formula & case & functional & average surface energy [J/m²] & mean direction-averaged surface stress (tensile positive) [N/m] \\
\hline
(001)-oriented double perovskite La2LiO6Re surface & terminated by 2 O over LiRe and, on the other side, terminated by La2O2 over 2 O & r2SCAN & 1.02 & 0.8 \\